Calculated properties

Q: What does DD-PBE0 give for one added water molecule (whole or as two hydroxyls) in amorphous Ga-Zn oxide (Ga:Zn = 2:1) (remark: a learned potential made the glass; not checked against measurements, and a related check on crystals missed)?
A: The standard deviation of the dissociation energy into two hydroxyls over sites next to voids is 0.39 eV.